DFT results

gaseous WH2F2⁻, quartet, anion of: difluorodihydridotungsten | ωB97X-D3(BJ) (remark: a ground state's spin is unsure) | zero point energy (ZPE): 0.404 eV | smallest harmonic wavenumber: 106 cm⁻¹ | highest harmonic frequency ω_max: 1806 cm⁻¹
gaseous AcOtBu⁻, doublet, in loosely held pieces, anion of: tert-butyl acetate | ωB97X-D3(BJ) (remark: the ion is at best metastable) | zero point energy (ZPE): 4.546 eV
gaseous C2F5⁺, singlet, cation of: pentafluoroethyl radical | ωB97X-D3(BJ) | zero point energy (ZPE): 0.716 eV | smallest harmonic wavenumber: 34 cm⁻¹ | highest harmonic frequency ω_max: 1641 cm⁻¹
gaseous SH(NEt2)⁺, doublet, cation of: (diethylamido)hydridosulfur | ωB97X-D3(BJ) | zero point energy (ZPE): 4.083 eV
gaseous TaF4(NCO)⁺, doublet, cation of: tetrafluoro(isocyanato)tantalum | ωB97X-D3(BJ) | zero point energy (ZPE): 0.572 eV | smallest harmonic wavenumber: 39 cm⁻¹ | highest harmonic frequency ω_max: 1964 cm⁻¹
gaseous TaF5(SMe2)⁺, doublet, in loosely held pieces, cation of: (dimethyl sulfide)pentafluorotantalum | ωB97X-D3(BJ) | zero point energy (ZPE): 2.378 eV
gaseous BMe2(OSiMe3), name: dimethyl(trimethylsiloxy)borane | ωB97X-D3(BJ) | zero point energy (ZPE): 5.292 eV
gaseous HfCl2(NEtMe)⁻, singlet, anion of: dichloro(ethylmethylamido)hafnium | ωB97X-D3(BJ) | zero point energy (ZPE): 3.035 eV
gaseous Rh(C5Me5)(CO)2⁻, doublet, anion of: dicarbonyl(pentamethylcyclopentadienyl)rhodium | ωB97X-D3(BJ) | zero point energy (ZPE): 6.408 eV
gaseous TaCl4(O2CH), name: tetrachloro(formato)tantalum | ωB97X-D3(BJ) | zero point energy (ZPE): 0.815 eV
gaseous BeF2⁺, doublet, cation of: beryllium difluoride | ωB97X-D3(BJ) | zero point energy (ZPE): 0.129 eV
gaseous Si(NCO)4, name: tetrakis(isocyanato)silane | ωB97X-D3(BJ) | zero point energy (ZPE): 1.557 eV